First-principles data

* Au₆Ag₅Sn (C2/m, monoclinic): r2SCAN meta-GGA shortest interatomic distance d_min 2.884 Å
* Cs2MoO2S2 (C2/c): HSE06 hybrid DFT shortest interatomic distance d_min 1.736 Å
* Au₈CuGe₂ (C2/m, monoclinic): GGA-PBEsol shortest interatomic distance d_min 2.651 Å
* Pt₂Pd₃Zn₂ (C2/m, monoclinic): r2SCAN meta-GGA shortest interatomic distance d_min 2.626 Å
* Sc₃Hf₂N₄ (C2/m, monoclinic): r2SCAN meta-GGA shortest interatomic distance d_min 2.182 Å
* Au₂Ag₈In (C2/m, monoclinic): r2SCAN meta-GGA shortest interatomic distance d_min 2.887 Å
* CaFeO₂Cl (C2/m, monoclinic): r2SCAN meta-GGA (remark: not the ground state) shortest interatomic distance d_min 1.876 Å
* Ba4Ag2N (P21/m): r2SCAN meta-GGA shortest interatomic distance d_min 2.460 Å
* CuHgInTe3 (Cm): r2SCAN meta-GGA shortest interatomic distance d_min 2.579 Å
* CdGePAs (Cc, monoclinic): HSE06 hybrid DFT shortest interatomic distance d_min 2.343 Å
* RhAsTe (P2₁/c, monoclinic): r2SCAN meta-GGA shortest interatomic distance d_min 2.462 Å
* monazite-type strontium selenate: HSE06 hybrid DFT shortest interatomic distance d_min 1.630 Å
* Nb₂O₂F₃ (C2/c, monoclinic): r2SCAN meta-GGA shortest interatomic distance d_min 1.957 Å
* Fe₃Pt₂Ni (C2/m, monoclinic): r2SCAN meta-GGA shortest interatomic distance d_min 2.526 Å
* La₂Ru₂Ga₂C (C2/m, monoclinic): r2SCAN meta-GGA shortest interatomic distance d_min 1.867 Å
* Sr₂Pt₂In (C2/c, monoclinic): r2SCAN meta-GGA shortest interatomic distance d_min 2.695 Å
* FrSeO₂F (P2₁/m, monoclinic): HSE06 hybrid DFT shortest interatomic distance d_min 1.632 Å
* CaY5Se6 (C2/m): r2SCAN meta-GGA shortest interatomic distance d_min 2.882 Å
* monoclinic V₆C₅ (C2/m, monoclinic): r2SCAN meta-GGA shortest interatomic distance d_min 1.917 Å
* Ga₄AlAsSb₄ (Cm, monoclinic): HSE06 hybrid DFT shortest interatomic distance d_min 2.480 Å
* Hf₂NbWC₄ (C2/m, monoclinic): r2SCAN meta-GGA shortest interatomic distance d_min 2.214 Å
* In₂Al₃PAs₄ (Cm, monoclinic): HSE06 hybrid DFT shortest interatomic distance d_min 2.380 Å
* KBiO₂ (C2/c, monoclinic): HSE06 hybrid DFT shortest interatomic distance d_min 2.069 Å
* Pb7Se6Te (C2/m): HSE06 hybrid DFT shortest interatomic distance d_min 3.050 Å
* Ga2PSb (C2/m): GGA-PBEsol shortest interatomic distance d_min 2.523 Å
* Ti3Ta2C4 (C2/m): r2SCAN meta-GGA shortest interatomic distance d_min 2.096 Å
* HgZn₄S₃Te₂ (Cm, monoclinic): HSE06 hybrid DFT shortest interatomic distance d_min 2.340 Å
* ThPo₂Br₂ (C2/m, monoclinic): GGA-PBEsol shortest interatomic distance d_min 2.892 Å
* Au₆Ag₂Zn₃ (C2/m, monoclinic): r2SCAN meta-GGA shortest interatomic distance d_min 2.655 Å
* ZrPd₆Au₂ (C2/m, monoclinic): r2SCAN meta-GGA shortest interatomic distance d_min 2.738 Å
* Cd₄HgO₅ (C2/m, monoclinic): r2SCAN meta-GGA shortest interatomic distance d_min 2.330 Å
* zirconium(IV) telluride (C2/m, monoclinic): GGA-PBEsol shortest interatomic distance d_min 2.876 Å